Simulation summary

gaseous NI3⁻ (doublet, anion of: nitrogen triiodide) was studied in ωB97X-D3(BJ), where its shortest central atom–ligand distance d(N–I) equals 2.167 Å, its largest N–I separation between centre and ligand equals 2.194 Å, its smallest I–N–I bond angle equals 111 degrees and its maximum I-N-I angle equals 112 degrees.